Simulation summary

crystal, space group, theory, calculated E_g (with SOC) [eV]
Ca3PdSn3Bi2, P-62m, HSE, 0.00